Computed values

Crystal & Space group & Method & Mass density [g/cc] & Energy relative to competing phases [meV atom⁻¹] & E_coh per atom [eV atom⁻¹] \\
\hline
Fe7Al27N34 & C222 & r2SCAN & 3.68 & 40 & 5.59 \\